Task: estimate the r2SCAN meta-GGA result for NbCrPt$_{6}$ in P4/mmm.
Answer: magnitude of the Cr spin magnetic moment with spin-orbit coupling 3.43 μB and net spin magnetisation including spin-orbit coupling 3.68 μB per formula unit